r2SCAN gives non-crystalline Al-Mg-Ti-O (cation ratio Al:Mg:Ti = 57:35:8) (remark: a learned potential made the glass) a low-frequency dielectric constant of 10.6.

r2SCAN predicts that non-crystalline Ti/Al-doped HfO2 (19 cation % Ti and 5 cation % Al) (remark: a learned potential made the glass) has a low-frequency dielectric constant of 19.2.

r2SCAN predicts that amorphous Sn38In30Zr25W7 oxide (remark: a learned potential made the glass) has a low-frequency dielectric constant of 17.2.

r2SCAN gives amorphous Pb36Al34Hf30 oxide (remark: a learned potential made the glass) a low-frequency dielectric constant of 16.9.

r2SCAN gives non-crystalline Si-Y-Ca-Na-O (cation ratio Si:Y:Ca:Na = 69:12:10:9) (remark: a learned potential made the glass) a low-frequency dielectric constant of 6.45.

r2SCAN gives amorphous La55Si45 oxide (remark: a learned potential made the glass) a low-frequency dielectric constant of 16.2.

r2SCAN gives amorphous Ge38S62 (remark: a learned potential made the glass) a low-frequency dielectric constant of 8.51.

r2SCAN gives non-crystalline Zr-W-O (cation ratio Zr:W = 74:26) (remark: a learned potential made the glass) a low-frequency dielectric constant of 19.1.

r2SCAN gives non-crystalline Ta-Sc-Zr-O (cation ratio Ta:Sc:Zr = 45:31:24) (remark: a learned potential made the glass) a low-frequency dielectric constant of 19.7.

r2SCAN gives non-crystalline Ti-La-Nb-O (cation ratio Ti:La:Nb = 68:18:14) (remark: a learned potential made the glass) a low-frequency dielectric constant of 28.3.

r2SCAN gives amorphous Hf64Si23Al8Ti5 oxide (remark: a learned potential made the glass) a low-frequency dielectric constant of 13.9.

r2SCAN predicts that non-crystalline Hf26.7La12O41.1N20.2 (remark: a learned potential made the glass) has a low-frequency dielectric constant of 23.3.

r2SCAN gives a-SiCN (atomic ratio Si:C:N = 59:21:20, 2.661 g/cm3) (remark: a learned potential made the glass) a low-frequency dielectric constant of 13.0.

r2SCAN gives non-crystalline (Si0.34Zr0.34Ti0.32)O2 (remark: a learned potential made the glass) a low-frequency dielectric constant of 12.9.

r2SCAN gives non-crystalline IZO (Zn:In = 63:37) (remark: a learned potential made the glass) a low-frequency dielectric constant of 13.3.

r2SCAN gives non-crystalline Ga-Sn-In-Zn-O (cation ratio Ga:Sn:In:Zn = 49:27:17:7) (remark: a learned potential made the glass) a low-frequency dielectric constant of 13.2.